Computed values

compound	space group	theory	result
trigonal intermetallic VWFe4	No. 164	r²SCAN	states at Fermi level with spin-orbit coupling 0.98 per eV per atom; cohesive energy with spin-orbit coupling 5.00 eV/atom
cubic intermetallic ScHfRuRh	No. 216	r²SCAN	states at Fermi level with spin-orbit coupling 0.26 per eV per atom; cohesive energy with spin-orbit coupling 6.28 eV/atom
tetragonal intermetallic La2AuGa7	No. 99	r²SCAN	states at Fermi level with spin-orbit coupling 0.27 per eV per atom
MgCoSn4	I4/mcm	r²SCAN	states at Fermi level with spin-orbit coupling 0.31 per eV per atom
Ti3TaRu2	P4/mmm	r²SCAN	states at Fermi level with spin-orbit coupling 0.67 per eV per atom; cohesive energy with spin-orbit coupling 6.16 eV/atom
Tl3Cr2PaSe6	C2/m	r²SCAN+rVV10	states at Fermi level with spin-orbit coupling 0.50 per eV per atom
rhombohedral intermetallic Ba2RhPt	No. 160	r²SCAN+rVV10	states at Fermi level with spin-orbit coupling 0.31 per eV per atom
tetragonal intermetallic Hf2FeIr9	No. 123	r²SCAN	states at Fermi level with spin-orbit coupling 0.74 per eV per atom; cohesive energy with spin-orbit coupling 6.76 eV/atom
tetragonal intermetallic GdNpRu2	No. 123	r²SCAN	states at Fermi level with spin-orbit coupling 0.82 per eV per atom
orthorhombic intermetallic TaV2Sn	No. 40	r²SCAN	states at Fermi level with spin-orbit coupling 0.89 per eV per atom
tetragonal intermetallic Pd9Al2Sn	No. 123	r²SCAN	states at Fermi level with spin-orbit coupling 0.70 per eV per atom
tetragonal intermetallic ScAgAu	No. 107	r²SCAN	states at Fermi level with spin-orbit coupling 0.35 per eV per atom
tetragonal Sn4AsSe3	No. 139	r²SCAN+rVV10	states at Fermi level with spin-orbit coupling 0.34 per eV per atom
Y4SnGeTe2	I-4m2	r²SCAN+rVV10	states at Fermi level with spin-orbit coupling 0.13 per eV per atom
orthorhombic intermetallic Tm5Bi3	No. 62	r²SCAN+rVV10	states at Fermi level with spin-orbit coupling 0.66 per eV per atom
tetragonal intermetallic Ba2Ag3Ga4Sn	No. 115	r²SCAN	states at Fermi level with spin-orbit coupling 0.47 per eV per atom
tetragonal intermetallic Hf2MnAu	No. 123	r²SCAN	states at Fermi level with spin-orbit coupling 0.58 per eV per atom
orthorhombic intermetallic TaCu	No. 59	r²SCAN	states at Fermi level with spin-orbit coupling 0.45 per eV per atom; cohesive energy with spin-orbit coupling 5.62 eV/atom
rhombohedral intermetallic CuAu4ZnAl2	No. 166	r²SCAN	states at Fermi level with spin-orbit coupling 0.22 per eV per atom
Sr2Au3Ge5	Ibam	r²SCAN	states at Fermi level with spin-orbit coupling 0.32 per eV per atom
orthorhombic intermetallic LaTh3Bi4	No. 65	r²SCAN+rVV10	states at Fermi level with spin-orbit coupling 0.68 per eV per atom
rhombohedral intermetallic HfAu4Zn2	No. 166	r²SCAN	states at Fermi level with spin-orbit coupling 0.40 per eV per atom
tetragonal tantalum nickel germanide (TaNi9Ge2)	No. 123	r²SCAN	states at Fermi level with spin-orbit coupling 0.31 per eV per atom
orthorhombic intermetallic Cu6AlSn	No. 25	r²SCAN	states at Fermi level with spin-orbit coupling 0.29 per eV per atom
tetragonal Ti2CrCoIr2Ga2	No. 115	r²SCAN	states at Fermi level with spin-orbit coupling 0.14 per eV per atom
orthorhombic intermetallic Zr3IrAl3	No. 63	r²SCAN	states at Fermi level with spin-orbit coupling 0.57 per eV per atom; cohesive energy with spin-orbit coupling 5.50 eV/atom
TiNbSnC	P63mc	r²SCAN	states at Fermi level with spin-orbit coupling 0.60 per eV per atom
monoclinic intermetallic Ba8Pt4Ag	No. 8	r²SCAN	states at Fermi level with spin-orbit coupling 0.40 per eV per atom
tetragonal intermetallic Ca2PdPt	No. 123	r²SCAN	states at Fermi level with spin-orbit coupling 0.25 per eV per atom
trigonal ruthenium copper antimonide (Ru6Cu3Sb8)	No. 164	r²SCAN	states at Fermi level with spin-orbit coupling 0.49 per eV per atom
cubic plutonium ruthenium carbide (PuRu3C)	No. 221	r²SCAN	states at Fermi level with spin-orbit coupling 0.35 per eV per atom
tetragonal intermetallic AgAu4Zn3	No. 139	r²SCAN	states at Fermi level with spin-orbit coupling 0.23 per eV per atom